{"compound": "CeRhIn5", "space_group": "P4/mmm", "system": "-3.6% biaxial strain in the (001) plane, other dimensions held", "method": "DFT (PBEsol)", "density of states within about 0.2 eV of the Fermi level [states/eV per atom]": 0.930, "spin polarisation near the Fermi level [%]": 36.90, "largest spin moment on one atom [μB]": 0.521, "measured": "unstrained CeRhIn5 (P4/mmm): ordered moment 0.8 μB (for Ce, approximate value)"}